First-principles data

Within SevenNet-l3i5 (machine-learned potential), Co1 Ge2 Pd1 (P21) (-2% biaxial strain in the (001) plane) is found to have a ΔE vs. the undeformed cell of 2.367 meV atom⁻¹ and a half-trace of the in-plane stress tensor (compression negative) of -1.432 GPa.
AgCu2Al3 (Fmm2) (+1.6% biaxial strain in the (001) plane, other dimensions held) was studied in r²SCAN (remark: doubtful), where its ΔE vs. the undeformed cell equals 5.239 meV atom⁻¹.
Within PET-OMAD-S (machine-learned potential), Bi1 Na6 P1 (P-6m2) is found to have a volume per atom of 26.9 Å3/atom.
Within GGA-PBE, Ag1 C2 Zn1 Zr1 (I-4m2) (-0.8% biaxial strain in the (001) plane) is found to have a volume per atom of 19.0 Å3/atom.
Mo1 Se2 Te2 Ti1 (P-6m2) was studied in PBE+D3(BJ), where its electronic density of states near the Fermi level (within about 0.2 eV) equals 0.510 states/eV per atom.
Hf1 O8 Ti2 W1 (Imm2) (-1.6% uniaxial strain along [010]) was studied in r²SCAN, where its largest single-site spin moment (m_max) equals 1.152 μB, its ΔE vs. the undeformed cell equals 3.463 meV atom⁻¹ and its uniaxial normal stress (compression negative) equals -5.993 GPa.
Within r²SCAN+rVV10, Br2 Mn1 (C2/m) (+0.8% biaxial strain in the (001) plane) is found to have a longest Br–neighbour distance in the first coordination sphere of 2.693 angstrom and a strain along the (001) plane normal of -0.561 %.
Al2PAs (R3m) (+3% biaxial strain in the (0001) plane, other dimensions held) was studied in GGA-PBEsol (remark: without LO-TO splitting), where its ω_max(Γ) equals 396 1/cm.